## amorphous SiO2 with a free OH density of 1.4 nm⁻², etch step (*O)SiF3 + HF(g) + H2O(g) → *OH + H2O(g) + SiF4(g) (HF breaking the last Si-O back bond, with H2O as the proton's relay; once the site has reacted with 2 HF), reaction site: Si, initial bonds to F: 1.56, 1.57 and 1.58 Å, to O: 1.59 Å, bond broken: 1.59 Å, cell area: 1.45 nm²
HSE06-D3(BJ)//r2SCAN+rVV10 results
remark: not checked against measurements; a lower adsorbed state, with the proton already passed, may exist; one patch of a glass that a learned potential made; one site of one small amorphous model; the surface is metastable, as it has a lower form
ΔE_ads of the co-adsorbed reactant pair (negative if favorable): -1.55 eV